Simulation summary

Crystal; Space group; Functional; Result
orthorhombic BaSeBr; Immm; r²SCANh; computed minimum direct band gap 2.813 eV
Zn2SnSiO6; R3; HSE06; "C33 335.2 GPa; C44 104.1 GPa; ν_VRH 0.292; longitudinal wave velocity of the polycrystalline aggregate 7.752 km/s; transverse elastic wave velocity in the polycrystal 4.204 km/s; Debye temperature from elastic wave velocities 653.2 K"
MgLi2SiS2Se2; P1; r²SCAN; computed band gap Eg 3.33 eV
triclinic Nb2Ta2AsP7; P1; r²SCAN; V/N 16.3 A^3/atom